Simulation summary

r2SCAN meta-GGA run on K2Dy4Cu4Se9 in C2/m (remark: 4f moments left out) finished: net spin moment = 0.00 μ_B/atom
r2SCAN+rVV10 run on GaCsTe₂ in C2/c finished: net spin moment = 0.00 μ_B/atom
r2SCAN meta-GGA run on Au₂AsP₂ in C2/m finished: net spin moment = 0.00 μ_B/atom
r2SCAN meta-GGA run on CaAs₂S₂F₄ in I4/mmm finished: net spin moment = 0.00 μ_B/atom
r2SCAN+rVV10 run on h-yttrium indium oxide finished: net spin moment = 0.00 μ_B/atom
r2SCAN+rVV10 run on GaTmSr₂Se₅ in Cmc2₁ (remark: 4f moments left out) finished: net spin moment = 0.00 μ_B/atom
r2SCAN meta-GGA run on ScHfGaGe3 in Amm2 finished: net spin moment = 0.00 μ_B/atom
r2SCAN meta-GGA run on KGe₃As₃ in Pbam finished: net spin moment = 0.00 μ_B/atom
r2SCAN meta-GGA run on CuMo₂P in C2/m finished: net spin moment = 0.00 μ_B/atom
r2SCAN+rVV10 run on RhHf6Mo11O48 in Cm (remark: the magnetic order is undecided) finished: net spin moment = 0.02 μ_B/atom
B3LYP run on V₇CrY₈O₃₂ in I-4 (remark: the magnetic order is undecided) finished: net spin moment = 0.02 μ_B/atom
r2SCAN+rVV10 run on tristrontium aluminate (Sr₃Al₂O₆) in R-3 finished: net spin moment = 0.00 μ_B/atom
HSE06+D3 run on Ag2ZnGeTe3S in Cm finished: net spin moment = 0.00 μ_B/atom
r2SCAN+rVV10 run on anticotunnite caesium selenide finished: net spin moment = 0.00 μ_B/atom
HSE06 hybrid DFT run on double perovskite TaAlCa₂O₆ finished: net spin moment = 0.00 μ_B/atom
r2SCAN meta-GGA run on Bi₇Ni₈WY₈ in F-43m (remark: the magnetic order is undecided) finished: net spin moment = 0.04 μ_B/atom
r2SCAN meta-GGA run on Cd₂HgY in Cmcm finished: net spin moment = 0.00 μ_B/atom
r2SCAN meta-GGA run on Zr₂SrBaO₆ in I4mm finished: net spin moment = 0.00 μ_B/atom
r2SCAN+D4 run on Ge₂Sb₂S₅ in P-3m1 finished: net spin moment = 0.00 μ_B/atom
r2SCAN+rVV10 run on diindium pentatelluride(I) in Cc finished: net spin moment = 0.00 μ_B/atom
r2SCAN meta-GGA run on Pt7Sn8OsS8 in P1 finished: net spin moment = 0.00 μ_B/atom
r2SCAN+U run on MgMnTi2O6 in R3 finished: net spin moment = 0.00 μ_B/atom
r2SCAN meta-GGA run on RhLaGe₃ in I4mm finished: net spin moment = 0.00 μ_B/atom
r2SCAN+U run on double perovskite RuLa₂LiO₆ finished: net spin moment = 0.00 μ_B/atom
r2SCAN+rVV10 run on AlBiTeCl₄ in I-4 finished: net spin moment = 0.00 μ_B/atom
r2SCAN meta-GGA run on RuTh₃ in Cmcm finished: net spin moment = 0.00 μ_B/atom
HSE06 hybrid DFT run on LuSc(BO3)2 in R-3 finished: net spin moment = 0.00 μ_B/atom
HSE06 hybrid DFT run on Mg₂Ge₃O₈ in P6₃mc finished: net spin moment = 0.00 μ_B/atom
r2SCAN meta-GGA run on SnSc₄O in C2/c finished: net spin moment = 0.00 μ_B/atom
r2SCAN meta-GGA run on BiPd₆Sb in Pmma finished: net spin moment = 0.00 μ_B/atom
r2SCAN meta-GGA run on Pb₃O₂Br₂ in Pnma finished: net spin moment = 0.00 μ_B/atom
r2SCAN meta-GGA run on V₄Ge₂C in P-62m finished: net spin moment = 0.00 μ_B/atom